{"compound": "TaNi2Te2Se", "space_group": "P21/m", "method": "r2SCAN+rVV10", "density of states at the Fermi level [per eV per atom]": 0.35}
{"compound": "LaIr3", "space_group": "R-3m", "method": "r²SCAN", "density of states at the Fermi level [per eV per atom]": 0.81}
{"compound": "calcium gallium germanide (CaGaGe)", "space_group": "Pnma, No. 62", "method": "r²SCAN", "density of states at the Fermi level [per eV per atom]": 0.27}
{"compound": "bismuth rhodium titanium oxide (BiRhTiO6)", "space_group": "P312, No. 149", "method": "r²SCAN", "density of states at the Fermi level [per eV per atom]": 0.28}
{"compound": "La3NiRh8", "space_group": "R-3m", "method": "r²SCAN", "density of states at the Fermi level [per eV per atom]": 0.90}
{"compound": "Mn-Co-Ir compound Mn2CoIr", "space_group": "I-4m2, No. 119", "method": "r²SCAN", "density of states at the Fermi level [per eV per atom]": 0.65}
{"compound": "Ba-In-Ga compound Ba3In7Ga4", "space_group": "C2/m, No. 12", "method": "r²SCAN", "density of states at the Fermi level [per eV per atom]": 0.39}
{"compound": "scandium tantalum iridium boride (Sc2TaIr5B2)", "space_group": "P4/mbm, No. 127", "method": "r²SCAN", "density of states at the Fermi level [per eV per atom]": 0.28}
{"compound": "calcium nickel arsenide (Ca5Ni2As)", "space_group": "I4/mcm, No. 140", "method": "r²SCAN", "density of states at the Fermi level [per eV per atom]": 0.36}
{"compound": "Mg-Rh-Sn compound Mg4Rh5Sn", "space_group": "P4/mmm, No. 123", "method": "r²SCAN", "density of states at the Fermi level [per eV per atom]": 0.32}
{"compound": "zirconium niobium gold carbide (Zr4Nb2Au3C3)", "space_group": "C2/c, No. 15", "method": "r²SCAN", "density of states at the Fermi level [per eV per atom]": 0.57}
{"compound": "iron niobium vanadium selenide (FeNb4V3Se20)", "space_group": "Pm, No. 6", "method": "r2SCAN+rVV10", "density of states at the Fermi level [per eV per atom]": 0.32}
{"compound": "La-Mg-Au-Zn compound LaMgAuZn2", "space_group": "Imm2, No. 44", "method": "r²SCAN", "density of states at the Fermi level [per eV per atom]": 0.57}
{"compound": "Hf-Ni-Cu-Al compound HfNiCuAl", "space_group": "P63mc, No. 186", "method": "r²SCAN", "density of states at the Fermi level [per eV per atom]": 0.60}
{"compound": "BHf2Sb", "space_group": "P63/mmc, No. 194", "method": "r²SCAN", "density of states at the Fermi level [per eV per atom]": 0.46}
{"compound": "Yb-Au compound Yb7Au3", "space_group": "P63mc, No. 186", "method": "r²SCAN", "density of states at the Fermi level [per eV per atom]": 0.83}
{"compound": "SrRh4Zn8", "space_group": "I4/mmm", "method": "r²SCAN", "density of states at the Fermi level [per eV per atom]": 0.34}
{"compound": "AgAu7In2Bi2", "space_group": "C2/m", "method": "r²SCAN", "density of states at the Fermi level [per eV per atom]": 0.38}
{"compound": "Ba2LaSnSe5", "space_group": "Cmc21", "method": "r2SCAN+rVV10", "density of states at the Fermi level [per eV per atom]": 0.064}
{"compound": "Sc-Mg-Au compound ScMg2Au", "space_group": "P4mm, No. 99", "method": "r²SCAN", "density of states at the Fermi level [per eV per atom]": 0.41}
{"compound": "Mg-Cu-In compound MgCuIn4", "space_group": "I4/mcm, No. 140", "method": "r²SCAN", "density of states at the Fermi level [per eV per atom]": 0.32}
{"compound": "Mg-In-Ga compound Mg3InGa3", "space_group": "C2/m, No. 12", "method": "r²SCAN", "density of states at the Fermi level [per eV per atom]": 0.37}
{"compound": "La2RhIr3Ga4", "space_group": "P-4m2", "method": "r²SCAN", "density of states at the Fermi level [per eV per atom]": 0.41}
{"compound": "lanthanum iridium iodide (LaIrI)", "space_group": "P-3m1, No. 164", "method": "r2SCAN+rVV10", "density of states at the Fermi level [per eV per atom]": 0.23}
{"compound": "potassium thallium lead chloride (K2TlPbCl6)", "space_group": "P21/c, No. 14", "method": "r2SCAN+rVV10", "density of states at the Fermi level [per eV per atom]": 0.18}
{"compound": "Nb2S3Se", "space_group": "P3m1, No. 156", "method": "r2SCAN+rVV10", "density of states at the Fermi level [per eV per atom]": 0.44}
{"compound": "calcium cobalt arsenide (CaCo2As2)", "space_group": "I4/mmm, No. 139", "method": "r²SCAN", "density of states at the Fermi level [per eV per atom]": 0.43}
{"compound": "PdPt2Ga2", "space_group": "R-3m", "method": "r²SCAN", "density of states at the Fermi level [per eV per atom]": 0.20}
{"compound": "indium vanadium oxide (InV2O5)", "space_group": "Cmcm, No. 63", "method": "r2SCAN+U", "density of states at the Fermi level [per eV per atom]": 0.20}
{"compound": "Pr-Ga compound PrGa2", "space_group": "P6/mmm, No. 191", "method": "r²SCAN", "density of states at the Fermi level [per eV per atom]": 0.41}
{"compound": "Ca-Rh-Ga compound Ca4RhGa", "space_group": "C2/c, No. 15", "method": "r²SCAN", "density of states at the Fermi level [per eV per atom]": 0.37}
{"compound": "C2Ge2Ti3V", "space_group": "P3m1, No. 156", "method": "r²SCAN", "density of states at the Fermi level [per eV per atom]": 0.44}